Calculated properties

With r²SCAN+rVV10, we obtain for Ge₂La₆PTe₃ in C2/m a number of electrons in occupied 5d states per La atom of 2.0, a number of electrons in occupied 4f states per La atom of 0.2, a lanthanum 4f band centre (filled states only, Fermi level at zero) of -1.86 eV, a number of electrons in occupied 4s states per Ge atom of 1.4, a germanium 4s band centre (filled states only, Fermi level at zero) of -7.52 eV and a number of electrons in occupied 4p states per Ge atom of 3.1.
With r2SCAN, we obtain for Ag₂ZnZr₂F₁₄ (silver zinc zirconium fluoride) in C2/m (remark: Its Ag is formally divalent, but has no moment here. Opposed spins weren't tried, and may lie lower and have a far wider gap, so this state and its values may be false) a mean atoms-in-molecules (AIM) charge on Ag of 1.31 e, a mean atoms-in-molecules (AIM) charge on Zn of 1.57 e, a mean atoms-in-molecules (AIM) charge on Zr of 2.91 e and a mean atoms-in-molecules (AIM) charge on F of -0.71 e.
With r²SCAN+U, we obtain for MnF₃ (manganese fluoride) in P2₁/c a minimum manganese–fluorine bond distance d_min of 1.83 Å.
With r2SCAN, we obtain for the Mg-Ni-Rh compound Mg₃NiRh₂ in Cmmm an elastic constant C11 of 208 GPa, an elastic constant C12 of 54.6 GPa, an elastic constant C13 of 89.6 GPa, an elastic constant C22 of 205 GPa, an elastic constant C23 of 84.5 GPa and an elastic constant C33 of 168 GPa.